DFT results

[HSE06] C3H3NO2S2 in P21/c: calculated direct gap Eg^dir = 3.18 eV, calculated band gap in the presence of spin-orbit coupling = 3.07 eV
[r2SCAN] Y5Ag4In in P4/mmm: ε′(633 nm) = -3.2, imaginary part of the dielectric constant at a wavelength of 633 nm = 11
[r2SCAN shifted to the HSE06 gap + spin-orbit coupling] CsKPbBr4 in I4mm: n⊥c (λ = 589 nm) = 2.23, refractive index along the c axis at 589 nm = 1.97
[r2SCAN+rVV10] Cu2GeTe3 in Cc: stiffness coefficient c44 = 20.5 GPa, stiffness coefficient c55 = 22.1 GPa, stiffness coefficient c66 = 30.3 GPa, stiffness coefficient c15 = 8.9 GPa, stiffness coefficient c25 = -8.6 GPa, stiffness coefficient c35 = 0.8 GPa
[r2SCAN+rVV10] tantalum iridium telluride in Cm: reflectivity (450 nm) = 40 %, reflectivity (550 nm) = 38 %, reflectivity (633 nm) = 42 %, reflectivity (650 nm) = 41 %
[r2SCAN] ZrFeBC in P4/nmm: electric field gradient Vzz at Zr = -1.46 ×10²¹ V/m², electric field gradient asymmetry η at the zirconium nucleus = 0.00, Zr quadrupolar coupling constant CQ (absolute value) = 6.20 MHz, highest zero-field quadrupole resonance frequency of the Zr nuclei = 1.86 MHz, electric field gradient Vzz at Fe = 1.66 ×10²¹ V/m², electric field gradient asymmetry η at the iron nucleus = 0.00
[r2SCAN] Y4RhZn3 in P4/mmm: volume = 21.9 Å3/atom
[r2SCAN] CaMgIn4 in Immm: 3d-projected local density of states at the Fermi level per eV per calcium atom = 0.36, 5s-projected local density of states at the Fermi level per eV per indium atom = 0.058, 5p-projected local density of states at the Fermi level per eV per indium atom = 0.29
[r2SCAN] Os2Al3 in I4/mmm: enthalpy of formation = -0.56 eV atom⁻¹
[r2SCAN] Ti2VGa in P4/mmm: ε′(633 nm) = 7.5, imaginary part of the dielectric constant at a wavelength of 633 nm = 23
[r2SCAN] Ti4MnIr3 in I4/mmm: nearest-neighbour bond length d(Ti–Ir) = 2.62 angstrom, nearest-neighbour bond length d(Ti–Mn) = 2.62 angstrom
[r2SCAN] UCo3 in R-3m: 6d-projected local density of states at the Fermi level per eV per uranium atom = 0.45, 5f-projected local density of states at the Fermi level per eV per uranium atom = 1.31, 3d-projected local density of states at the Fermi level per eV per cobalt atom = 0.71
[r2SCAN] Ca2Al7 in R-3m: ε′(633 nm) = -14, imaginary part of the dielectric constant at a wavelength of 633 nm = 27
[r2SCAN shifted to the HSE06 gap] PbFCl-type LaSeF in P4/nmm: n(0) = 2.43, ε∞ = 5.88, refractive index at a wavelength of 589 nm = 2.59, long-wavelength refractive-index anisotropy = 0.161, double refraction for 589 nm light = 0.231, energy at which direct absorption first reaches 1 per micrometre = 2.68 eV
[r2SCAN] CuTaSe3 in Pnma: E_above_hull = 0.0 meV per atom, cohesive energy = 4.61 eV atom⁻¹, density = 7.12 g/cm³, ΔEf with SOC = -0.717 eV atom⁻¹
[r2SCAN] Rb3ScO3 in C2/m: E_above_hull = 5 meV per atom, cohesive energy = 4.30 eV atom⁻¹, density = 3.80 g/cm³
[r2SCAN] BaPdIn2Ge in I4mm: enthalpy of formation = -0.65 eV atom⁻¹
[r2SCAN+rVV10] SrAg2PuCl8 in P-1: magnetic moment = 0.00 μB/atom
[r2SCAN+rVV10 shifted to the HSE06 gap] Rb4AuI2Cl in P2/m: principal refractive index at 589 nm (axis inclined 3° to c) = 1.84, index of refraction along b at a wavelength of 589 nm = 1.85, principal refractive index at 589 nm (axis close to the bc-plane normal) = 1.85
[r2SCAN] Sc2NiRh in P4/mmm: avg. Bader vol. (Sc) = 10.5 Å3, avg. Bader vol. (Ni) = 20.2 Å3, avg. Bader vol. (Rh) = 23.2 Å3
[r2SCAN] TiNi6Zn in P4/mmm: perceptual lightness L* = 86, color coordinate a* = -1, CIE 1976 b* coordinate = 1, chroma C* = 2
[HSE06] Ag2In2TeSe3 in C2: calculated direct gap Eg^dir = 0.93 eV, calculated band gap in the presence of spin-orbit coupling = 0.82 eV, calculated smallest direct gap including spin–orbit coupling (SOC) = 0.82 eV
[r2SCAN+rVV10] AgHg2InBr4 in P1: enthalpy of formation = -0.53 eV atom⁻¹
[r2SCAN+U] TiSb3(PO4)6 in R3: bulk modulus B0 = 55 GPa
[r2SCAN shifted to the HSE06 gap] tungsten trioxide in R-3c: n⊥c (λ = 589 nm) = 2.90, refractive index along the c axis at 589 nm = 2.94; vs expt.: WO3 (P21/c): refractive index = 2.5 (single crystal, 298 K, mean of principal indices, modified Chaulnes method)
[r2SCAN+rVV10] ZnMnTeSe in R3m: magnetic moment = 0.00 μB/atom
[r2SCAN] Sr3Ni2Al7 in R-3m: avg. Bader vol. (Sr) = 19.0 Å3, avg. Bader vol. (Ni) = 25.0 Å3, avg. Bader vol. (Al) = 19.6 Å3
[r2SCAN+rVV10] LaSnTe3 in C2/m: nearest-neighbour Te–Te distance = 2.82 angstrom, nearest-neighbour bond length d(Sn–Te) = 2.84 angstrom, nearest-neighbour bond length d(La–Te) = 3.21 angstrom
[r2SCAN] Cu2Ag3Au2 in Cmmm: D(EF) = 0.27 per eV per atom
[r2SCAN] La3Re2O10 in C2/m: highest spin moment in any atom-centred sphere = 0.16 μB
[r2SCAN] Ba2RhPdIn4 in Amm2: volume = 26.7 Å3/atom
[r2SCAN] BaIrSn5 in P4/mmm: nearest-neighbour bond length d(Ir–Sn) = 2.82 angstrom, nearest-neighbour bond length d(Ba–Sn) = 3.39 angstrom